Calculated properties

## antipolar o-ZrO2 (Pbca) with 6.25% La cation substitution compensated by 1.56% vacancies on the O sublattice, clamped to the polar phase's (111) plane at +2% biaxial strain, in its own lowest orientation, one quasi-random Zr30La2O63 cell
r2SCAN+rVV10 results
Q_Bader(La), mean: 2.15 e
Q_Bader(Zr), mean: 2.69 e
Q_Bader(O), mean: -1.35 e